First-principles data

formula & system & method & remark & result \\
\hline
oxygen vacancy in amorphous In–Ga–Zn–O (In:Ga:Zn = 2:3:1) & simulation cell of 174 atoms, sample ID 2 & r2SCAN + transition-state theory & a learned potential made the glass; not checked against measurements; corrected for the glass's own relaxation & common logarithm of the defect's diffusion coefficient in cm² s⁻¹, charge state +2, 100 °C -25.7; common logarithm of the defect's diffusion coefficient in cm² s⁻¹, charge state +2, 200 °C -20.6; common logarithm of the defect's diffusion coefficient in cm² s⁻¹, charge state +2, 300 °C -17.3; common logarithm of the defect's diffusion coefficient in cm² s⁻¹, charge state +2, 400 °C -15.0 \\
an O vacancy in amorphous Ga-Zn oxide (Ga:Zn = 1:2) & 156-atom sample no. 4 & HSE06 (relaxed in HSE06) + transition-state theory with r2SCAN prefactors & a learned potential made the glass; not checked against measurements & log10 D$_{eff}$ [cm²/s] (T = 100 °C, E$_{F}$ = CBM, trapping at q = 0) -28.3; log10 D$_{eff}$ [cm²/s] (T = 200 °C, E$_{F}$ = CBM, trapping at q = 0) -22.2; log10 D$_{eff}$ [cm²/s] (T = 300 °C, E$_{F}$ = CBM, trapping at q = 0) -18.3; log10 D$_{eff}$ [cm²/s] (T = 400 °C, E$_{F}$ = CBM, trapping at q = 0) -15.5 \\
an O vacancy in amorphous InGaZnO4 of low density (4.75 g/cm³) & 168-atom sample no. 4 & HSE06 (relaxed in HSE06) + transition-state theory with r2SCAN prefactors & a learned potential made the glass; not checked against measurements; corrected for the glass's own relaxation & log10 D$_{eff}$ [cm²/s] (T = 100 °C, E$_{F}$ = CBM, trapping at q = 0) -25.9; log10 D$_{eff}$ [cm²/s] (T = 200 °C, E$_{F}$ = CBM, trapping at q = 0) -20.6; log10 D$_{eff}$ [cm²/s] (T = 300 °C, E$_{F}$ = CBM, trapping at q = 0) -17.3; log10 D$_{eff}$ [cm²/s] (T = 400 °C, E$_{F}$ = CBM, trapping at q = 0) -14.9 \\
H interstitial in an amorphous Ga-Zn mixed oxide (Ga:Zn = 1:1 by moles of metal) & average of all samples & HSE06 + transition-state theory with r2SCAN prefactors & a learned potential made the glass; the activation energy is too high, to judge by measurements & common logarithm of the defect's diffusion coefficient in cm² s⁻¹, charge state +1, 100 °C -17.3; common logarithm of the defect's diffusion coefficient in cm² s⁻¹, charge state +1, 200 °C -14.0; common logarithm of the defect's diffusion coefficient in cm² s⁻¹, charge state +1, 300 °C -11.8; common logarithm of the defect's diffusion coefficient in cm² s⁻¹, charge state +1, 400 °C -10.2 \\
an O vacancy in amorphous In-Ga-Zn oxide (In:Ga:Zn = 3:2:1) & 174-atom sample no. 1 & r2SCAN + transition-state theory & a learned potential made the glass; not checked against measurements & common logarithm of the defect's diffusion coefficient in cm² s⁻¹, charge state +2, 100 °C -16.9; common logarithm of the defect's diffusion coefficient in cm² s⁻¹, charge state +2, 200 °C -13.6; common logarithm of the defect's diffusion coefficient in cm² s⁻¹, charge state +2, 300 °C -11.5; common logarithm of the defect's diffusion coefficient in cm² s⁻¹, charge state +2, 400 °C -10.0 \\
an O vacancy in amorphous In-Ga oxide (In:Ga = 1:5) & mean over samples & HISS + transition-state theory with r2SCAN prefactors & a learned potential made the glass; not checked against measurements & common logarithm of the defect's diffusion coefficient in cm² s⁻¹, charge state +2, 100 °C -23.5; common logarithm of the defect's diffusion coefficient in cm² s⁻¹, charge state +2, 200 °C -18.8; common logarithm of the defect's diffusion coefficient in cm² s⁻¹, charge state +2, 300 °C -15.8; common logarithm of the defect's diffusion coefficient in cm² s⁻¹, charge state +2, 400 °C -13.6 \\
oxygen vacancy (V_O) in amorphous indium gallium oxide with In:Ga = 1:1 & simulation cell of 180 atoms, sample ID 8 & HSE06 + transition-state theory with r2SCAN prefactors & a learned potential made the glass; not checked against measurements & log10 D$_{eff}$ [cm²/s] (T = 100 °C, E$_{F}$ = CBM, trapping at q = 0) -23.6; log10 D$_{eff}$ [cm²/s] (T = 200 °C, E$_{F}$ = CBM, trapping at q = 0) -18.8; log10 D$_{eff}$ [cm²/s] (T = 300 °C, E$_{F}$ = CBM, trapping at q = 0) -15.7; log10 D$_{eff}$ [cm²/s] (T = 400 °C, E$_{F}$ = CBM, trapping at q = 0) -13.5 \\
oxygen vacancy in amorphous Ga$_{2}$O$_{3}$ & simulation cell of 180 atoms, sample ID 7 & HISS + transition-state theory with r2SCAN prefactors & a learned potential made the glass; not checked against measurements; corrected for the glass's own relaxation & log10 D$_{eff}$ [cm²/s] (T = 100 °C, E$_{F}$ = CBM, trapping at q = 0) -41.5; log10 D$_{eff}$ [cm²/s] (T = 200 °C, E$_{F}$ = CBM, trapping at q = 0) -32.8; log10 D$_{eff}$ [cm²/s] (T = 300 °C, E$_{F}$ = CBM, trapping at q = 0) -27.1; log10 D$_{eff}$ [cm²/s] (T = 400 °C, E$_{F}$ = CBM, trapping at q = 0) -23.0 \\
interstitial hydrogen in amorphous indium gallium zinc oxide (In:Ga:Zn = 1:2:1) & simulation cell of 171 atoms, sample ID 6 & HSE06 (relaxed in HSE06) + transition-state theory with r2SCAN prefactors & a learned potential made the glass; the activation energy is too high, to judge by measurements & common logarithm of the defect's diffusion coefficient in cm² s⁻¹, charge state +1, 100 °C -17.8; common logarithm of the defect's diffusion coefficient in cm² s⁻¹, charge state +1, 200 °C -14.4; common logarithm of the defect's diffusion coefficient in cm² s⁻¹, charge state +1, 300 °C -12.2; common logarithm of the defect's diffusion coefficient in cm² s⁻¹, charge state +1, 400 °C -10.6 \\
H interstitial in an amorphous Ga-Zn mixed oxide (Ga:Zn = 5:1 by moles of metal) & simulation cell of 174 atoms, sample ID 3 & HISS + transition-state theory with r2SCAN prefactors & a learned potential made the glass; the activation energy is too high, to judge by measurements & log10 D$_{eff}$ [cm²/s] (T = 100 °C, E$_{F}$ = CBM, trapping at q = -1) -28.0; log10 D$_{eff}$ [cm²/s] (T = 200 °C, E$_{F}$ = CBM, trapping at q = -1) -22.4; log10 D$_{eff}$ [cm²/s] (T = 300 °C, E$_{F}$ = CBM, trapping at q = -1) -18.7; log10 D$_{eff}$ [cm²/s] (T = 400 °C, E$_{F}$ = CBM, trapping at q = -1) -16.0 \\
H interstitial in an amorphous In-W mixed oxide (In:W = 14:1 by moles of metal) & simulation cell of 156 atoms, sample ID 1 & HSE06 (relaxed in HSE06) + transition-state theory with r2SCAN prefactors & a learned potential made the glass; the activation energy is too high, to judge by measurements & common logarithm of the defect's diffusion coefficient in cm² s⁻¹, charge state +1, 100 °C -19.0; common logarithm of the defect's diffusion coefficient in cm² s⁻¹, charge state +1, 200 °C -15.4; common logarithm of the defect's diffusion coefficient in cm² s⁻¹, charge state +1, 300 °C -13.1; common logarithm of the defect's diffusion coefficient in cm² s⁻¹, charge state +1, 400 °C -11.4 \\
interstitial hydrogen in amorphous indium gallium zinc oxide (In:Ga:Zn = 2:1:1) & average of all samples & DD-PBE0 + transition-state theory with r2SCAN prefactors & a learned potential made the glass; the activation energy is too high, to judge by measurements & log10 D$_{eff}$ [cm²/s] (T = 100 °C, E$_{F}$ = CBM, trapping at q = -1) -18.8; log10 D$_{eff}$ [cm²/s] (T = 200 °C, E$_{F}$ = CBM, trapping at q = -1) -15.1; log10 D$_{eff}$ [cm²/s] (T = 300 °C, E$_{F}$ = CBM, trapping at q = -1) -12.7; log10 D$_{eff}$ [cm²/s] (T = 400 °C, E$_{F}$ = CBM, trapping at q = -1) -11.0 \\
oxygen vacancy (V_O) in amorphous gallium zinc oxide with Ga:Zn = 1:5 & simulation cell of 150 atoms, sample ID 7 & HSE06 + transition-state theory with r2SCAN prefactors & a learned potential made the glass; not checked against measurements; corrected for the glass's own relaxation & log10 D$_{eff}$ [cm²/s] (T = 100 °C, E$_{F}$ = CBM, trapping at q = 0) -21.2; log10 D$_{eff}$ [cm²/s] (T = 200 °C, E$_{F}$ = CBM, trapping at q = 0) -17.1; log10 D$_{eff}$ [cm²/s] (T = 300 °C, E$_{F}$ = CBM, trapping at q = 0) -14.3; log10 D$_{eff}$ [cm²/s] (T = 400 °C, E$_{F}$ = CBM, trapping at q = 0) -12.4 \\
an O vacancy in amorphous In-Ga-Zn oxide (In:Ga:Zn = 1:4:1) & 174-atom sample no. 6 & r2SCAN + transition-state theory & a learned potential made the glass; not checked against measurements & log10 D$_{eff}$ [cm²/s] (T = 100 °C, E$_{F}$ = CBM, trapping at q = 0) -22.5; log10 D$_{eff}$ [cm²/s] (T = 200 °C, E$_{F}$ = CBM, trapping at q = 0) -18.1; log10 D$_{eff}$ [cm²/s] (T = 300 °C, E$_{F}$ = CBM, trapping at q = 0) -15.3; log10 D$_{eff}$ [cm²/s] (T = 400 °C, E$_{F}$ = CBM, trapping at q = 0) -13.3 \\
interstitial hydrogen in amorphous indium gallium zinc oxide (In:Ga:Zn = 3:1:2) & simulation cell of 168 atoms, sample ID 7 & r2SCAN + transition-state theory & a learned potential made the glass; the activation energy is too high, to judge by measurements & common logarithm of the defect's diffusion coefficient in cm² s⁻¹, charge state +1, 100 °C -18.4; common logarithm of the defect's diffusion coefficient in cm² s⁻¹, charge state +1, 200 °C -14.6; common logarithm of the defect's diffusion coefficient in cm² s⁻¹, charge state +1, 300 °C -12.1; common logarithm of the defect's diffusion coefficient in cm² s⁻¹, charge state +1, 400 °C -10.4 \\
oxygen vacancy in amorphous In–Ga–Zn–O (In:Ga:Zn = 3:1:1) & simulation cell of 168 atoms, sample ID 6 & HSE06 + transition-state theory with r2SCAN prefactors & a learned potential made the glass; not checked against measurements & log10 D$_{eff}$ [cm²/s] (T = 300 °C, E$_{F}$ = CBM, trapping at q = 0) -14.9; log10 D$_{eff}$ [cm²/s] (T = 400 °C, E$_{F}$ = CBM, trapping at q = 0) -12.7 \\